| Crystal | Symmetry | System | Functional | Result |
|---|---|---|---|---|
| SnPtTe4 | P2/m, No. 10 | - | MGGAC | density of states within about 0.2 eV of the Fermi level 0.356 states/eV per atom |
| TaIr3 | P6_3/mmc, No. 194 | fixed TaNi3 cell | DFT-PBEsol | density of states within about 0.2 eV of the Fermi level 0.260 states/eV per atom |
| MgCdZn2 | I4/mmm, No. 139 | fixed MgAuZn2 cell | BEEF-vdW | density of states within about 0.2 eV of the Fermi level 0.328 states/eV per atom; mean Fermi velocity 11.43 10⁵ m/s |
| RuPdNi2Si2 | P4mm, No. 99 | - | DFT-r2SCAN | density of states within about 0.2 eV of the Fermi level 0.483 states/eV per atom; Drude plasma energy (mean over directions) 2.308 eV; Drude plasma energy (in the basal plane) 2.078 eV; Drude plasma energy (along c) 2.711 eV; resistivity times mean free path, ρλ (mean over directions) 28.07 10⁻¹⁶ Ω m²; resistivity times mean free path, ρλ (in the basal plane) 33.31 10⁻¹⁶ Ω m² |
| Ce3CrN | Pm-3m, No. 221 | fixed Ce3AlN cell | DFT-PBEsol | density of states within about 0.2 eV of the Fermi level 2.453 states/eV per atom; spin polarisation near the Fermi level -20.55 % |
| Ta2W4Ti | R-3m | - | DFT-r2SCAN | density of states within about 0.2 eV of the Fermi level 0.922 states/eV per atom |
| InAl3N2As2 | P3m1, No. 156 | - | DFT-HSE06 | density of states within about 0.2 eV of the Fermi level 0.037 states/eV per atom |
| IrNi5 | Cmmm, No. 65 | biaxial ε∥ = -2.25%, (010) plane | r2SCAN+rVV10 | density of states within about 0.2 eV of the Fermi level 1.109 states/eV per atom; spin polarisation near the Fermi level -67.48 %; largest spin moment on one atom 0.847 μB |